Computed values

HfNi2Si2 [Fmmm]
functional: GGA-PBEsol
volume per atom: 13 Å^3/atom

scheelite-type BaWO4 [I41/a]
functional: optPBE-vdW
volume per atom: 17 Å^3/atom

tetragonal AlNi2 [I4/mmm, No. 139]
functional: HSE06 hybrid DFT
volume per atom: 11 Å^3/atom

CrZrCN [R3m]
functional: PET-OMat-S (machine-learned potential)
remark: not the ground state
volume per atom: 11 Å^3/atom

monoclinic GaAlPSb [Cc, No. 9]
functional: HSE06 hybrid DFT
volume per atom: 24 Å^3/atom

trigonal Si3C [P3m1, No. 156], pressurized to 20 GPa
functional: r2SCAN meta-GGA
remark: doubtful: the cell's symmetry or starting geometry may have kept it from a lower structure
volume per atom: 12 Å^3/atom

tetragonal Al4CuCo3 [P4/mmm, No. 123]
functional: HSE06 hybrid DFT
volume per atom: 12 Å^3/atom

tetragonal ZnMgLi2As2 [P-4m2, No. 115]
functional: GGA-PBEsol
volume per atom: 18 Å^3/atom